First-principles data

According to DFT-PBEsol, K2Au3 (Immm) has a crystal density of 8.41 g/cm³ and a N(EF) of 0.22 per eV per atom.
At the r²SCAN+rVV10 level, AgCuHgZnBr6 (C2) shows a modulus of rigidity of 6 GPa and a Young's modulus of elasticity of 15 GPa.
According to DFT-HSE06, Mg7Ge2Bi2 (R-3m) has a formation enthalpy of -0.32 eV/atom.
At the r²SCAN+rVV10 level, Cs4Ta2S11 (Pca21) shows a modulus of rigidity of 9 GPa and a Young's modulus of elasticity of 23 GPa.